DFT results

Calculations on a periodic (110) heterostructure of rutile-structured TiO2 and ZrO2 (space group Pm, 1 then 3 cation planes repeated, no applied stress) with r²SCAN+rVV10 (remark: not checked against measurements) yield a mean bond length of Ti of 1.914 Å, a shortest bond of Ti of 1.785 Å, an effective coordination number of Ti of 4.3, a largest displacement of Ti from its ideal site of 0.31 Å, a mean bond length of Zr of 2.092 Å and a shortest bond of Zr of 2.082 Å.
Calculations on MoCl5 adsorbed on a full inhibitor layer of methanethiol (bound by MeSH → CH3S* + ½ H2; 7.8 per nm²) on Mo(110) (clean surface) (in-plane cell area 1.54 nm²) with transition-state theory on rev-vdW-DF2//r²SCAN+rVV10 (remark: not checked against measurements; each molecule is taken to wait as the bound ion; the adsorbed precursor is ionized, so this holds only at about one per cell; with estimated vibrations) yield a Arrhenius activation energy of molecular desorption (400 °C) of 1.91 eV, a log10 of the rate constant of molecular desorption in s⁻¹ (250 °C) of -1.6, a log10 of the rate constant of molecular desorption in s⁻¹ (400 °C) of 2.6 and a log10 of the rate constant of molecular desorption in s⁻¹ (550 °C) of 5.1.
Calculations on the gas-phase reaction Si(CH3)3(N(CH3)2) + cyclo[OSiH2OSiH2OSiH2OSiH2] → Si(CH3)3(OSiH2OSiH2OSiH2OSiH2N(CH3)2) (second reactant: a molecular model of a siloxane ring of four Si; surface modeled: silica) with ωB97M-V//ωB97X-D3(BJ) yield a Eckart tunneling factor at the highest transition state (100 °C) of 1, a Eckart tunneling factor at the highest transition state (200 °C) of 1, a Eckart tunneling factor at the highest transition state (300 °C) of 1 and a Eckart tunneling factor at the highest transition state (400 °C) of 1.
Calculations on O-vacancy defect near the interface between HfO2 and Si(001) (6.5 Å inside amorphous HfO2 from interface 1 between HfO2 and the upper (001) surface of Si, 3-fold Hf-coordinated site) with TASK (remark: one site in one model; one charge is only metastable; the same calculation in HSE06 missed its lab check) yield a transition level above valence band of Si (+1/0) of 1.26 eV.
With r²SCAN+rVV10, we obtain for atomic O adsorbed on fluorinated monoclinic HfO2(-111), with 18.3 F per nm² (coverage 0.76 per nm²) (remark: not checked against measurements; the surface is metastable, as it has a lower form; a bond of the surface opens) an adsorption energy (negative if bound) of -1.65 eV and an adsorption energy (against half a free O2 molecule) of 1.18 eV.
Calculations on P21/c ZrO2 with 3.12% of the cations replaced by In and 3.12% by Ta (fully relaxed, single Zr30InTaO64 SQS) with r²SCAN+rVV10 (remark: not checked against measurements) yield a mean optical permittivity of 4.90.
With transition-state theory on PBEsol, we obtain for a single Mo adatom on Cu(100) with a quarter monolayer of Cl (remark: not checked against measurements; the added element's arrangement is assumed; the prefactor is assumed, and may be tenfold off) a rate per path of hopping in the easiest direction (25 °C) of 450 s⁻¹, a rate per path of hopping in the easiest direction (100 °C) of 61000 s⁻¹, a rate per path of hopping in the easiest direction (250 °C) of 1.8e+07 s⁻¹ and a rate per path of hopping in the easiest direction (400 °C) of 4.5e+08 s⁻¹.
With r²SCAN+rVV10, we obtain for the etch step HBr(g) → Br (on 2 Sr) + H (on 1 O) (HBr splitting its H-Br bond, starting over Sr and O) on SrTiO3(001) (tetragonal phase, SrO termination, no adsorbates) (1.21 nm² slab cell) (remark: not checked against measurements; no saddle was found) an activation barrier (from the start of the path) of 0.00 eV.
With r²SCAN+rVV10 on rescaled r²SCAN geometries, we obtain for N at a vacancy trap on the Si sublattice of titanium disilicide (Fddd) (N with 1 Si and 3 Ti neighbors, incl. Si vacancy formation, μ_N from NH3 with H2 as product, μ_Si from pure Si) (remark: not checked against measurements) a solution energy (without zero-point energy) of 2.89 eV and a solution energy (with zero-point energy from r2SCAN) of 2.45 eV.
Calculations on the gas-phase reaction [BH2Et]2 → 2 BH2Et with a collision-limit estimate on PBE0-D3(BJ) (remark: not checked against measurements) yield a log10 of an upper bound on the high-pressure rate constant in s⁻¹ (200 °C) of 3.2, a log10 of an upper bound on the high-pressure rate constant in s⁻¹ (300 °C) of 6.2 and a log10 of an upper bound on the high-pressure rate constant in s⁻¹ (400 °C) of 8.3.
With r²SCAN+rVV10, we obtain for a surface Si atom (bonded to 3 O, and to O of the adsorbate; 1.3 Å below the adsorbate-free surface's top heavy atom) beside reacted benzaldehyde (inserted into a surface Si-O bond) on am-SiO2 with a surface OH concentration of 4.1 per nm² (at a coverage of 0.69/nm²) (remark: one small patch, and a learned potential made the glass; the surface is metastable, as it has a lower form; other products may be lower) a shortest bond length Si-O of 1.59 Å, a longest bond length Si-O of 1.64 Å and a bond length Si-O (to the adsorbate) of 1.64 Å.
Calculations on B-doped wurtzite Al0.67Sc0.33N with B on 8.33% of cation sites (film orientation (0001), -2% biaxial strain, Al28Sc16B4N48 simulation cell, one quasi-random structure) with r2SCAN (remark: not checked against measurements) yield a static permittivity perpendicular to c (at fixed strain) of 10.02 and a static permittivity along c (at fixed strain) of 14.28.
Calculations on an Al_Ni center in dinickel silicide (Pnma) (4c Ni position, closest atom Si at 2.29 Å) with LAK + defect scattering theory (remark: not checked against measurements) yield a residual resistivity in the dilute limit (averaged over directions) of 15.8 μΩ cm per at.%.
Calculations on a 6-atom Rh cluster on β-Si3N4(10-10) with 4.5 NH2 and 4.5 NH per nm² (lowest form found, unreacted with the surface) with rev-vdW-DF2 (remark: the same calculation in r2SCAN+rVV10 missed its lab check; an atom lies within the surface; may include a change of the surface itself) yield an energy to detach one atom as an isolated adatom of 2.31 eV.
Calculations on one HCl molecule in fluorosilicate glass (SiOF) with 7% F (modelled as Si36F8O68) (at one cell's bottleneck, centred 2.53 Å from the nearest atom of the undisturbed glass, closest contact H to F 1.75 Å) with r²SCAN+rVV10 (remark: not checked against measurements; the glass is a bond-switching model) yield a barrier to permeation (highest point of the easiest path through the glass, relative to the free gas) of 0.25 eV, a barrier to diffusion (highest point of the easiest path through the glass, relative to the lowest site) of 0.66 eV and a zero-point correction to the barrier to permeation of 0.06 eV.
Calculations on the solution-phase ionization [MoO3(C2H3O2)]⁻ + H2O ⇄ [MoO3(C2H3O2)(OH)]²⁻ + H⁺ (solvent: water) (ligand, in any protonation state: acetate) with DLPNO-CCSD(T)/CBS//B3LYP-D4 plus ωB97M-V/SMD solvation with no outer waters and a literature proton hydration energy (remark: the same calculation in ωB97M-V/SMD missed its lab check; the method's mean absolute error on like measurements is 4.4 log units) yield a pKa at 25 °C of 13.9.
With HSE06 ΔSCF, we obtain for an O atom (bonded to 1 Ga at 1.87 Å and 2 In at 2.07 to 2.15 Å; 1.3 Å into the amorphous InGaZnO4 from the interface) in a stack of a-Al2O3/a-InGaZnO4 stack (remark: atoms' shifts narrowly missed their lab check; one small model of the interface) a core-level O 1s binding-energy shift (relative to the mean line inside the amorphous InGaZnO4) of -0.13 eV.
With r2SCAN, we obtain for a Si_i center in cubic boron arsenide (F-43m) (remark: the spin is unsure; a lower state may be missing) a unpaired electrons (charge +2) of 0.0, a unpaired electrons (charge 0) of 0.0, a unpaired electrons (charge -1) of 1 and a local moment on the Si atom (charge -1, in its PAW sphere) of -0.01 μB.
With PBEsol on r²SCAN geometries, we obtain for As_N at the (10-10) IDB* inversion domain boundary in aluminum nitride (P63mc) (net charge 0 e) (remark: not checked against measurements) a segregation energy (on the site nearest the fault plane, negative if bound) of 0.084 eV and a segregation energy (on the lowest site near the fault, negative if bound) of -0.033 eV.
With PBE0-D3(BJ), we obtain for the gas-phase reaction TaF5(NH2Me) → TaF5 + MeNH2 a Ta-N distance to the leaving ligand in the reactant of 2.311 Å, a total Wiberg-Mayer bond order to the leaving ligand of 0.38, a relaxed force constant of the bond that breaks of 127 N/m, a Bader charge on the leaving ligand in the reactant of 0.15 e and an electronic dissociation energy to unrelaxed fragments of 185 kJ/mol.
With PBEsol on r²SCAN geometries, we obtain for interstitial Cu in amorphous As2Se3 (mean of per-cell minimum-energy sites) (remark: not checked against measurements; a learned potential made the glass; the guest binds to a flaw of the glass in some cells) a transition level above valence band (+1/-1) of 0.59 eV.
With ωB97M-V//ωB97X-D3(BJ), we obtain for the gas-phase ion-pair formation e⁻ + Sc(OMe) → Sc⁺ + OCH3⁻ + e⁻ (remark: not checked against measurements; unsure, as CCSD(T) disagrees) a thermochemical threshold energy at 0 K of 9.36 eV.
With PBEsol + non-self-consistent spin-orbit coupling on rescaled r²SCAN geometries, we obtain for a free-standing 0.95 nm diameter [110] nanowire of MoSi2 (I4/mmm) (24 atoms per repeat, as Mo8Si16) (remark: partly reconstructed from the ideal cut; functionals differ widely on its moments) a density of states at the Fermi level of 0.786 states/(eV atom).
Calculations on slip by 1/2[1-11] on (110) in NiAl (Pm-3m) with RPBE on r²SCAN geometries (remark: not checked against measurements) yield a unstable stacking fault energy (also relaxed sideways) of 659 mJ/m².